crystal & case & theory & zero-point energy [eV] \\
\hline
gaseous NiOCl & name: chlorooxonickel & ωB97X-D3(BJ) & 0.066 \\